Computed values

[r2SCAN meta-GGA] Pt2InSn in #187: width of hyperbolic range = 0.00 eV, mean interband ε2 from 800 to 2500 nm = 12
[r2SCAN+rVV10] AgPd2F11 in #72: formation energy = -1.26 eV per atom
[r2SCAN+rVV10 shifted to the HSE06 gap] K2AgPS4 in #2: refractive index at 589 nm (at 15° from b) = 2.11, refractive index at 589 nm (nearly perpendicular to the ab plane) = 2.17, refractive index at 589 nm (at 10° from a) = 2.19
[r2SCAN+rVV10] KAuI4 in #14: mean Bader basin volume (K) = 22.5 Å³, mean Bader basin volume (Au) = 25.8 Å³, mean Bader basin volume (I) = 45.8 Å³